DFT results

orthorhombic Al₅Pd₂Mg (space group Immm)
functional: r²SCAN
formation energy from the elements: -0.5 eV per atom

monoclinic PaTl₂Li₂Se₄ (space group C2/m)
functional: r2SCAN+rVV10
formation energy from the elements: -1.2 eV per atom

Ba4Mn2PtO10 (space group Cmce)
functional: r2SCAN+U
formation energy from the elements: -2.4 eV per atom

orthorhombic CoBaCsF₆ (space group Imma)
functional: r2SCAN+U
formation energy from the elements: -3.1 eV per atom

CaScRh2 (space group P4/mmm)
functional: r²SCAN
formation energy from the elements: -0.7 eV per atom

CsAg2IrCl8 (space group P-1)
functional: r2SCAN+rVV10
formation energy from the elements: -0.9 eV per atom

orthorhombic NiMnNb (space group Imma)
functional: r²SCAN
formation energy from the elements: -0.1 eV per atom

cubic Zr₃NpBa₄O₁₂ (space group Im3̄m)
functional: r²SCAN
formation energy from the elements: -3.5 eV per atom

monoclinic In₅TlSe₈ (space group C2/m)
functional: r2SCAN+rVV10
formation energy from the elements: -0.7 eV per atom

Ag2VO2(AsO4) (space group P-1)
functional: r²SCAN
formation energy from the elements: -1.4 eV per atom

orthorhombic PaAgRbSe₃ (space group Cmcm)
functional: r2SCAN+rVV10
formation energy from the elements: -1.3 eV per atom

tetragonal Zn₄Cu₃Pd (space group P4/mmm)
functional: r²SCAN
formation energy from the elements: -0.2 eV per atom

monoclinic CdAgCsBr₄ (space group P2₁/m)
functional: r2SCAN+rVV10
formation energy from the elements: -1.1 eV per atom

Y4SnTe3 (space group Cmmm)
functional: r2SCAN+rVV10
formation energy from the elements: -1.5 eV per atom

monoclinic GdS₂H₂Br (space group P2₁/m)
functional: r2SCAN+rVV10
formation energy from the elements: -1.2 eV per atom

Hf6MoIr5 (space group Cmmm)
functional: r²SCAN
formation energy from the elements: -0.9 eV per atom